Calculated properties

1. a-SiO2 with an OH site density of 4.1 sites/nm², reaction tBuCOOH → O2CtBu* + H* (by O-H scission, opening one of the surface's Si-O bonds; tBuCOOH = pivalic acid), slab cell with a surface area of 1.45 nm²: r2SCAN+rVV10 (remark: one patch of a glass that a learned potential made; the slab has a lower form) Bader charge on the reacting Si atom in the transition state 3.36 e, Bader charge on the reacting H atom in the transition state 0.64 e
2. α-AlF3 [R-3c], Zr on Al's site: r2SCAN with HSE06 band edges (remark: such peaks were too low in GaN; this method missed its lab check on levels) PL peak position for radiative hole capture by the 0 charge state 6.11 eV
3. loss of one H atom from adsorbed CH3C(C)CHC(CH3)CH2O to the Ru(0001) surface, leaving CH3C(C)CHC(CH3)CHO* and H*: harmonic transition-state theory on r2SCAN+rVV10//rev-vdW-DF2 (remark: the same calculation in rev-vdW-DF2 missed its lab check on barriers) log10 of the forward rate constant in s⁻¹ at 200 °C 7.7, log10 of the forward rate constant in s⁻¹ at 300 °C 8.7, log10 of the forward rate constant in s⁻¹ at 400 °C 9.5, log10 of the reverse rate constant in s⁻¹ at 300 °C, per site at unit coverages 3.5
4. surface-bound RuH(PF3)3 on aluminum-terminated RuAl(100): RPBE//rev-vdW-DF2 (remark: the same calculation in rev-vdW-DF2 missed its lab check) reaction energy to form it from solid ruthenium and gaseous HF, PH3 and H2 -5.71 eV
5. gaseous W(CO)(NH3)⁻, quartet, anion of: ammine(carbonyl)tungsten: PBE0-D3(BJ)//ωB97X-D3(BJ) (remark: the doublet is spin-contaminated, so the true gap may differ much) ΔE_el(quartet → doublet) 0.32 eV
6. gas-phase dissociative electron attachment e⁻ + AsH2(NEtMe) → AsH(NEtMe) + H⁻: ωB97M-V//ωB97X-D3(BJ) (remark: not checked against measurements) thermochemical threshold E_th(0 K) 2.05 eV
7. MoBr2 adsorbed on (112)-oriented, Si-terminated tetragonal MoSi2 after prior adsorption of 12.1 O atoms/nm², lateral cell area: 1.24 nm²: optB88-vdW//rev-vdW-DF2 (remark: the same calculation in rev-vdW-DF2 missed its lab check on clean surfaces; the surface itself rearranges; a bond is so stretched that an adsorbate may be little more than its pieces; the layer has a lower arrangement that the search missed; may include a further rebuilding of the surface) formation energy relative to Mo(s), HBr(g) and H2(g) -1.36 eV, ΔE_ads relative to the clean surface (positive = weaker adsorption) 1.79 eV
8. beta-Si3N4 (0001) (clean surface), C atom (bonded to H, 2 C and Ru, and to Si of the surface) of intact adsorbed RuCp2, surface concentration Γ = 0.67 nm⁻²: r2SCAN ΔSCF on r2SCAN+rVV10 geometries (remark: its lab check passed, but had no case like this; the surface is metastable, as it has a lower form; partly dissociated, with a bond stretched by over 18%) C 1s BE (vs. E_vac of the adsorbate-free surface, one-point calibration to experiment) 290.87 eV